DFT-r2SCAN gives a rhenium dopant on a hafnium site (Re_Hf) in monoclinic HfO2 (P21/c) (total magnetic moment 0 μB for q = +3 and 1 μB for q = +2) (remark: such values missed their lab check) a relaxation energy (charge +3, from the geometry of charge +2) of 0.75 eV, a Huang Rhys factor (charge +3, from the geometry of charge +2) of 16, an effective phonon energy (charge +3, along the +3/+2 configuration coordinate) of 36 meV, a relaxation energy (charge +2, from the geometry of charge +3) of 0.82 eV, a Huang Rhys factor (charge +2, from the geometry of charge +3) of 18 and an effective phonon energy (charge +2, along the +3/+2 configuration coordinate) of 36 meV.

r²SCAN on r²SCAN+rVV10 geometries gives the reaction P=O + NH3 → P(NH2)-OH of one molecule with one P=O bond in B/P co-doped amorphous silica (3 B and 2 P per 14 Si, Si28B6P4O75 supercell) (at one 1.45 Å bond picked for a low transition state, with the attacked P bonded to O at 1.45, O at 1.56, O at 1.57 and O at 1.58 Å, and the double bond's O to P at 1.45 Å, the 1st of 2 such) (remark: the same calculation in r2SCAN+rVV10 missed its lab check on reaction energies; the glass is a bond-switching model) a reaction energy (from the free gas and the empty glass, negative if favourable) of 0.65 eV.

non-spin-polarized r²SCAN+rVV10//rev-vdW-DF2 predicts that the reaction CH3N* → CH2N* + H* on tetragonal WSi2(112) (remark: the same calculation in rev-vdW-DF2 missed its lab check; these minima needn't be the lowest) has a forward barrier from the local minimum just before the transition state of 1.331 eV and a reverse barrier from the local minimum just after the transition state of 0.656 eV.

transition-state theory on rev-vdW-DF2//r²SCAN+rVV10 gives tricarbonyl(trimethylenemethane)ruthenium adsorbed on amorphous Ta2O5 with 4.7 OH per nm² (1.27 nm² cell, gas at 10 Pa) (remark: not checked against measurements; one patch of a glass that a learned potential made; the slab has a lower form) a log10 of the equilibrium fractional coverage by the intact molecule, ignoring reactions (250 °C) of -7.2.

RPBE//rev-vdW-DF2 predicts that CH2CH_ad → C2H2_ad + H_ad on δ-Ni2Si (100) (Ni-terminated, axes b < a < c) (remark: not checked against measurements) has a reaction energy (each species adsorbed separately) of 0.47 eV.

PBEsol ΔSCF on r²SCAN+rVV10 geometries predicts that a Cl atom (bonded to Si) of intact adsorbed SiCl2 on pristine Rh(111) (areal coverage of 1.01 per square nanometer) (remark: its lab check passed, but had no case like this; at best metastable, as a reacted form is lower) has a core-level Cl 2p3/2 binding energy (from the Fermi level, calibrated to one measured line) of 198.80 eV.

PBE0-D3(BJ)//ωB97X-D3(BJ) predicts that dissociative electron attachment to gas-phase WOCl4(C2H4) producing WOCl4⁻ and C2H4 (remark: not checked against measurements) has a thermochemical threshold energy at 0 K of -3.29 eV.

ωB97M-V//ωB97X-D3(BJ) gives e + CF2Cl2 → F + CFCl2+ + 2e (dissociative ionization, gas phase) a thermochemical threshold energy at 0 K of 13.04 eV.

RPBE ΔSCF on r²SCAN+rVV10 geometries gives an O atom (bonded to C, and to Ru of the surface; one of 2 alike) of intact adsorbed RuCpEt(CO)2 on Ru(0001)-(2×2) with 0.25 ML of O in hcp sites (areal coverage of 0.99 per square nanometer) (remark: its lab check passed, but had no case like this; at best metastable, as a reacted form is lower) a core-level O 1s binding energy (from the Fermi level, calibrated to one measured line) of 531.12 eV.

RPBE//r²SCAN+rVV10 predicts that the etch step *Ga + *OH + HF(g) + H2O(g) → *Ga-F + H2O(g) + H2O(g) (HF turning OH into H2O, with H2O as the proton's relay) on GaAs(110), with one OH on each top Ga and one H on each top As (1.35 nm² cell) (remark: not checked against measurements; a better way to the gas may need less; the surface is metastable, as it has a lower form) has an overall barrier (largest rise from any state to a later one, desorption included) of 0.60 eV.

r²SCAN on HSE06 geometries predicts that Cu on Zn's site in wurtzite ZnO (P63mc) (charge +1, spin 1, about C1 symmetry, nucleus: Cu with 4 O at 1.88 to 1.91 Å, part of the defect and with the most spin) (remark: transition-metal guests' couplings missed their lab check; much of the isotropic part may be the PAW potential's error; the orbital term is left out, and may be large) has an isotropic ⁶³Cu hyperfine coupling a of -192 MHz.

r²SCAN+rVV10 predicts that a slab model of the orthorhombic Pca21 ZrO2 (010) surface (free-standing, 6 cation layers) (polar axis [001], NH occupying surface O sites at a coverage of 1 per 27 Å² on each face) (remark: not checked against measurements) has a mean bond length in cation layer 1 (counted from the surface, mean of both faces) of 2.110 Å, a mean bond length in cation layer 2 (counted from the surface, mean of both faces) of 2.123 Å and a mean bond length in cation layer 3 (counted from the surface, mean of both faces) of 2.147 Å.

optB88-vdW//r²SCAN+rVV10 predicts that the reaction SiMe3(NMe2) → SiMe3* + NMe2* (SiMe3(NMe2) = (dimethylamino)trimethylsilane) on bare Cu(100) (1.01 nm² cell) (remark: not checked against measurements) has a reaction energy (from the separated reactants to the adsorbed products) of -0.41 eV.

DFT-HSE06 gives the magnesium–hydrogen complex (Mg_Ga–H_i) in beta-Ga2O3 (C2/m) (most stable geometry for each charge state) (remark: the supercell may bias an open shell's anisotropy; not checked against measurements) a change in formation energy at a hydrostatic volume change of -1.5% (charge +1, Fermi level at the valence band top) of 94 meV, a change in formation energy at a hydrostatic volume change of +1.5% (charge +1, Fermi level at the valence band top) of -98 meV, a change in formation energy at -2% biaxial strain in the (001) plane (charge +1, Fermi level at the valence band top) of 212 meV, a change in formation energy at +2% biaxial strain in the (001) plane (charge +1, Fermi level at the valence band top) of -104 meV, a change in formation energy at -1% strain under uniaxial stress along [100] (charge +1, Fermi level at the valence band top) of 40 meV and a change in formation energy at +1% strain under uniaxial stress along [100] (charge +1, Fermi level at the valence band top) of -36 meV.

DFT-r2SCAN predicts that a Ga atom (bonded to 4 O; 3.23 Å from the defect) at interstitial H (charge -1; as H on metal; nearest metals Ga at 1.6 Å, Ga at 2.9 Å, Ga at 3.1 Å, In at 3.2 Å and In at 3.2 Å) in amorphous In-Ga-Zn oxide (In:Ga:Zn = 1:4:1) (remark: such values missed their lab check; a learned potential made the glass; usually not the lowest form at this charge; includes a lasting rearrangement of the glass; the sign means little, as η is near 1) has a quadrupole coupling C_Q of ⁷¹Ga of -12.1 MHz and a field-gradient asymmetry η of 0.90.

detailed balance with unit sticking on rev-vdW-DF2 predicts that cyclo[CH(SiCl3)CHCHCHCH] adsorbed on Ni/Si-terminated NiSi(010) (axes b < a < c) (remark: this method missed its lab check on binding energies) has a log10 of the desorption rate constant in s⁻¹ (200 °C) of -4.4, a log10 of the desorption rate constant in s⁻¹ (300 °C) of -0.3 and a log10 of the desorption rate constant in s⁻¹ (400 °C) of 2.6.

transition-state theory on ωB97M-V//r²SCAN+rVV10 gives tetrakis(dimethylamido)hafnium adsorbed on a full inhibitor layer of 1,2,4-triazole (bound by triazole + OH* → C2H2N3* + H2O; 3.4 per nm²), less one molecule per cell, on amorphous SiO2 with 4.1 OH per nm² (1.45 nm² cell) (remark: not checked against measurements; one patch of a glass that a learned potential made; the slab has a lower form; with estimated vibrations) a Arrhenius activation energy of molecular desorption (250 °C) of 1.19 eV, a log10 of the rate constant of molecular desorption in s⁻¹ (150 °C) of 8.1, a log10 of the rate constant of molecular desorption in s⁻¹ (250 °C) of 10.9 and a log10 of the rate constant of molecular desorption in s⁻¹ (350 °C) of 12.7.

PBE0-D4//rev-vdW-DF2 predicts that solid Ga2(NMe2)4(Me)2 (molecular crystal, P21/c, Z = 4 (primitive cell), ordered model of the disordered structure) (remark: the same calculation in rev-vdW-DF2 missed its lab check on differences between like compounds; melting and decomposition are ignored; this method overstates metal-organics' vapor pressures, on average over tenfold) has a log10 of the vapor pressure in Pa (25 °C) of 0.9, a log10 of the vapor pressure in Pa (75 °C) of 3.3, a log10 of the vapor pressure in Pa (125 °C) of 5.0 and a sublimation temperature at a vapor pressure of 1 Torr of 322 K.

r²SCAN + spin-orbit coupling gives D024 ZrPt3 (geometry optimized at the r²SCAN level) a mean Fermi velocity of 5.12 ×10⁵ m/s.

DFT-PBEsol gives perovskite LaLuO3 ((001) film at -2% biaxial strain, space group P21/m) (remark: not checked against measurements) a lowest zone-center optical phonon (20-atom cell, no LO-TO splitting) of 71 cm-1 and a highest zone-center optical phonon (20-atom cell, no LO-TO splitting) of 663 cm-1.

r²SCAN on r²SCAN+rVV10 geometries predicts that a Cl atom (bonded to Zr; accepting an H bond from N; one of 4 alike) of intact adsorbed ZrCl4 on AlN(0001), with NH2 on three in four of the top Al atoms and NH3 on the rest (coverage 1.00 per nm²) (remark: the slab has an unscreened polarization field) has a Bader charge of Cl (ground state) of -0.67 e, a Bader charge of Cl (with the core hole, counting its charge) of 0.04 e, an adsorbate's gain of Bader electrons with the core hole (which overstates the charge transfer) of 0.19 and a range of the initial-state Cl 2p3/2 shifts over the like atoms (highest less lowest) of 0.34 eV.

r²SCAN+rVV10 gives the reaction CH3* + H* → CH4(g) (recombinative desorption) at two neighbouring rebonded atoms at a step's foot (Si-CH3 and Si-H) on otherwise clean Si(001)-2×1 with rebonded SB steps (4.73 nm² cell) (remark: a structure isn't fully relaxed; its electronic state is in doubt; the steps were kept buckled, though a level form with spins is lower in some methods) a zero-point correction to the activation barrier of -0.12 eV.

LAK predicts that L11 PtCu (R-3m) (geometry optimized at the r²SCAN level) has a mean Fermi velocity of 8.86 ×10⁵ m/s.

PBE0-D3(BJ)//ωB97X-D3(BJ) gives the gas-phase dissociative ionization e⁻ + Mo(Me-amd)2 → Mo(Me-amd)⁺ + Me-amd + 2 e⁻ (Me-amd: N,N'-dimethylacetamidinato) (remark: not checked against measurements) a thermochemical threshold energy at 0 K of 9.90 eV.

DFT-r2SCAN predicts that an extra Be atom in amorphous InGaZnO4 (charge +2, mean over cells) (remark: a learned potential made the glass) has a Bader charge of Be (at the transition state of migration) of 1.75 e, a net spin moment (at the transition state of migration) of 0 μB, a distance from Be to its nearest atom (at the transition state of migration) of 1.52 Å and a strain energy of the glass (at the transition state of migration) of 4.32 eV.

DFT-r2SCAN gives Zn on Al's site next to a vacancy of O in alpha-Al2O3 (R-3c) (charge +1) a Bader charge of Al (one atom 2.9 Å from the defect's centre) of 2.50 e, a Bader charge of O (one atom 3.0 Å from the defect's centre, the lower in value of 2 sorts there) of -1.68 e, a Bader charge of O (one atom 3.0 Å from the defect's centre, the higher in value of 2 sorts there) of -1.62 e, a Bader charge of Al (one atom 3.2 Å from the defect's centre) of 2.52 e, a Bader charge of O (one atom 3.2 Å from the defect's centre) of -1.69 e and a Bader charge of O (one atom 3.4 Å from the defect's centre) of -1.69 e.

DFT (LDA) predicts that oxygen-deficient Bi-doped rutile TiO2 (2 Ti-site Bi and 1 O vacancy in 16 f.u.) (lowest-energy configuration in the search, zero-stress geometry, symmetry Cm, a ≤ b along the parent rutile axes) (remark: not checked against measurements; the rutile cell can't hold a distortion that may lower it; the cell is polar, so this may be a frozen ferroelectric's response; undoped rutile TiO2 comes out much too soft; includes local shifts around the defects) has an ionic polarization from formal charges of 5.8 μC/cm².

r²SCAN+rVV10//rev-vdW-DF2 predicts that Al(CH3CH(CH2)CH3)2/Al3Sc(111) (Al/Sc-terminated) (remark: the same calculation in rev-vdW-DF2 missed its lab check) has a formation energy (against Al(s), CH4(g) and H2(g)) of 4.38 eV.

BEEF-vdW on rescaled rev-vdW-DF2 geometries gives substitutional I at a top-layer Si site of the Si-terminated Mo3Si(110) surface (remark: the same calculation in rev-vdW-DF2 missed its lab check on pure metals) a substitution energy (I taken from gaseous HI minus ½ H2, Si returned to solid Si) of -0.07 eV and a segregation energy (from the like site 3.2 Å deep, negative if this site is favored) of -5.02 eV.

LAK on r²SCAN geometries predicts that an O atom (bonded to 2 In, 1 Ga and 1 Zn; 3.63 Å from the defect) at an O vacancy (charge +2; the missing O was bonded to 3 In and 1 Zn; nearest metals In at 2.1 Å, Zn at 2.2 Å, In at 2.4 Å, In at 2.9 Å and Ga at 3.0 Å) in amorphous InGaZnO4 (a-InGaZnO4) (remark: such values missed their lab check; a learned potential made the glass) has a quadrupole coupling C_Q of ¹⁷O of 1.78 MHz.

DFT-PBEsol predicts that polar orthorhombic (Pca21) Hf0.5Zr0.5O2 with Y on 6.25% of the cation sites and compensating vacancies on 1.56% of the O sites (clamped to the polar phase's (001) plane at -1% biaxial strain, in its own lowest orientation, one quasi-random Hf15Zr15Y2O63 cell) (remark: not checked against measurements) has a shortest edge of the pseudocubic cell of 4.999 Å, a middle edge of the pseudocubic cell of 5.119 Å and a longest edge of the pseudocubic cell of 5.201 Å.

r²SCAN + spin-orbit coupling + Boltzmann transport with a constant mean free path predicts that Ba1 Si2 (P6/mmm) (geometry optimized at the r²SCAN level) (remark: the same calculation in r2SCAN missed its lab check; the lattice has imaginary phonons at 295 K in one or more functionals; so anisotropic that a polycrystal's value can lie far from the mean) has an ordinary weak-field Hall coefficient at 295 K (negative if electron-like) (field along a) of -0.037 ×10⁻¹⁰ m³/C, an ordinary weak-field Hall coefficient at 295 K (negative if electron-like) (field along c) of -1.46 ×10⁻¹⁰ m³/C and an ordinary weak-field Hall coefficient at 295 K (negative if electron-like) (averaged over directions) of -0.511 ×10⁻¹⁰ m³/C.